Calculated properties

Q: What does r2SCAN+D3(BJ)-ATM give for the (110) surface of Zr2TiCu [P4/mmm] (10.8 Å film)?
A: The E$_{vac}$ − E$_F$ is 3.9 eV.